Calculated properties

KWMo2Te3 in P21/m / r²SCAN / formation energy -0.53 eV/atom